DFT results

| Compound | System | Method | Remark | Reaction energy for chemisorption from the gas, with reaction at the surface (negative = exothermic) [eV] |
|---|---|---|---|---|
| Zr(NEtMe)4 adsorbed on α-cristobalite SiO2(101) with 4.9 single silanols per nm² | coverage 0.61 per nm², reacted: ZrC12H34N4 (with H2 from the surface, on O) | RPBE-D3//r2SCAN+rVV10 | the same calculation in r2SCAN+rVV10 missed its lab check; other products may be lower | -2.76 |
| acetone adsorbed on Si(100)-(2×1), with one H on each dimer atom | coverage 0.85 per nm², reacted: C3H7O (with H from the surface, on Si) | rev-vdW-DF2//r2SCAN+rVV10 | not checked against measurements; other products may be lower | -1.60 |
| SF4 adsorbed on bare NiSi(010), in the setting Pnma, whose b is the shortest axis | coverage 0.89 per nm², reacted: split into SF2 (on Ni) and 2 × F (on Si), 2 S-F bonds opened | vdW-DF2 | not checked against measurements; the thin slab distorts; the surface is metastable, as it has a lower form; other products may be lower | -4.96 |
| F2 adsorbed on Ru(0001), with a full layer of H in fcc hollows | coverage 0.99 per nm², reacted: split into HF (with H from the surface, unbound) and F (on Ru), 1 F-F bond opened | RPBE | not checked against measurements | -4.93 |
| SiH3(NEt2) adsorbed on bare Co(0001) | coverage 1.19 per nm², reacted: split into SiC4H11N (on Co) and 2 × H (on Co), 2 Si-H bonds opened | r2SCAN+rVV10 | this method missed its lab check; other products may be lower | -3.00 |
| NO on bare, buckled-dimer Si0.5Ge0.5(100) with p(2×2) periodicity | coverage 0.82 per nm², reacted: split into N (on Ge and Si) and O (on Ge and Si), 1 N-O bond opened | ωB97M-V//r2SCAN+rVV10 | the same calculation in r2SCAN+rVV10 missed its lab check; one random arrangement of the alloy; other products may be lower | -4.31 |
| adsorbed CF on unpassivated Ge(100) with a p(2×2) buckled-dimer reconstruction | coverage 0.78 per nm², reacted: its C on 2 Ge, inserted into a surface bond, and in the surface 1 Ge-Ge bond opened | RPBE-D3//r2SCAN+rVV10 | the same calculation in r2SCAN+rVV10 missed its lab check; other products may be lower | -2.56 |
| MeSO3H adsorbed on hydroxylated monoclinic ZrO2(-111), with 4.5 bridging OH per nm² | coverage 0.75 per nm², reacted: split into CH3SO3 (on Zr) and H (on O), 1 O-H bond opened | rev-vdW-DF2//r2SCAN+rVV10 | not checked against measurements; other products may be lower | -2.50 |
| HF adsorbate on the clean (110) surface of molybdenum | coverage 0.89 per nm², reacted: split into F (on Mo) and H (on Mo), 1 F-H bond opened | RPBE | the same calculation in r2SCAN+rVV10 missed its lab check; other products may be lower | -1.53 |
| enolic acetylacetone molecule adsorbed on a clean AlN(10-10) slab | coverage 1.08 per nm², reacted: split into C5H7O2 (on Al and N) and H (on N), 1 O-H bond opened | r2SCAN+rVV10 | not checked against measurements; other products may be lower | -5.01 |
| InMe3 adsorbed on amorphous Al2O3 with 7.2 F per nm² | coverage 0.90 per nm², reacted: split into InC2H6 (on F) and CH3 (on Al), 1 In-C bond opened | RPBE-D3//r2SCAN+rVV10 | not checked against measurements; one small patch, and a learned potential made the glass; the surface is metastable, as it has a lower form; other products may be lower | -1.59 |
| MoOCl4 on bare θ-TaN(0001) with an Ta outermost layer | coverage 1.12 per nm², reacted: split into MoCl2 (on Ta), O (on Ta) and 2 × Cl (on Ta), 1 Mo-O and 2 Mo-Cl bonds opened | vdW-DF2 | the same calculation in r2SCAN+rVV10 missed its lab check; the surface is metastable, as it has a lower form | -8.65 |
| GaEt3 adsorbed on Ir(111), with a quarter layer of O in fcc hollows (2×2) | coverage 0.98 per nm², reacted: split into GaC2H5 (on Ir and O), C2H5 (on O) and C2H5 (on Ir), 2 Ga-C bonds opened | r2SCAN+rVV10 | not checked against measurements; other products may be lower | -3.93 |
| CF3COOH on amorphous HfO2 with 6.7 OH/nm² | coverage 0.84 per nm², reacted: split into C2O2F3 (on Hf) and H (on O), 1 O-H bond opened | rev-vdW-DF2//r2SCAN+rVV10 | not checked against measurements; one small patch, and a learned potential made the glass; other products may be lower | -1.55 |
| H2Se adsorbed on the clean NiAl(110) surface | coverage 1.08 per nm², reacted: split into Se (on Al and Ni) and 2 × H (on Ni), 2 Se-H bonds opened | rev-vdW-DF2 | the same calculation in r2SCAN+rVV10 missed its lab check; other products may be lower | -2.77 |
| HCl adsorbed on the clean TiN(100) surface | coverage 0.86 per nm², reacted: split into Cl (on Ti) and H (on Ti), 1 Cl-H bond opened | r2SCAN+rVV10 | this method missed its lab check | -1.74 |
| HfCl4 on pristine rutile-type TiO2(110) | coverage 0.87 per nm², reacted: split into HfCl3 (on O and Ti) and Cl (on Ti), 1 Hf-Cl bond opened | rev-vdW-DF2//r2SCAN+rVV10 | not checked against measurements; depends on the slab's thickness; other products may be lower | -2.67 |
| SiMe2(NMe2)2 adsorbed on bare RuO2(110) | coverage 0.85 per nm², reacted: split into SiC4H12N (on O) and C2H6N (on Ru), 1 Si-N bond opened | rev-vdW-DF2 | the same calculation in r2SCAN+rVV10 missed its lab check; other products may be lower | -3.27 |
| O2/(2×1)-O/W(110) with half a monolayer of threefold-site O | coverage 0.88 per nm², reacted: split into 2 × O (on W), 1 O-O bond opened | rev-vdW-DF2 | not checked against measurements; other products may be lower | -7.82 |
| SiH4 adsorbed on the clean GaN(10-10) surface | coverage 1.01 per nm², reacted: split into SiH3 (on N) and H (on Ga), 1 Si-H bond opened | r2SCAN+rVV10 | not checked against measurements; other products may be lower | -2.53 |